Calculated properties

Task: estimate the vdW-DF2 result for a two-dimensional (2D) nanosheet of Mg2SeI2.
Answer: electron affinity χ 3.85 eV

Q: What does LDA give for Ca2SnTe3 (11-20) [P-3m1] (11.1 Å thick)?
A: The electron affinity χ is 3.61 eV.

Q: What does HSE06 give for the (001) surface of KICl2 [C2/c] (13.0 Å film)?
A: The electron affinity χ is 3.51 eV.

Task: estimate the HISS result for Cd2Mn3O8 (110) [C2/m] (5.0 Å thick) (remark: not the ground state).
Answer: electron affinity χ 4.21 eV